Computed values

We ran HSE06-D3(BJ)//r2SCAN+rVV10 with a ωB97M-V cluster correction on the etch step (*O)Si(OH)3 + H2O(g) → *OH + Si(OH)4(g) (H2O breaking the last Si-O back bond; once the site has reacted with 1 H2O) on α-quartz SiO2(0001) slab at a geminal hydroxyl coverage of 9.7 OH/nm² (simulation box with 1.44 nm² in-plane area) (remark: r2SCAN+rVV10 missed its lab check on barriers; a higher saddle may lie on the way) and found that its activation energy from the adsorbed state is 1.48 eV, its TS energy relative to isolated reactants is 0.84 eV and its transition-state energy relative to the adsorbed products is 1.17 eV.
When the reaction Si-H* + MoO2Cl2 → Si-MoO2Cl* + HCl (ligand exchange on a hydrogen-ended surface) on H-passivated Si(100)-(2×1), each dimer atom bonded to one H (slab model with a 1.18 nm² lateral cell) is calculated with HSE06-D3(BJ)//r2SCAN+rVV10 (remark: not checked against measurements), the activation energy from the adsorbed state is 1.25 eV, the ETS relative to separated reactants is 0.61 eV, the barrier for the back reaction of the adsorbed products is 0.54 eV and the Ea,overall incl. desorption (largest energy increase from any state to a later one) is 1.25 eV.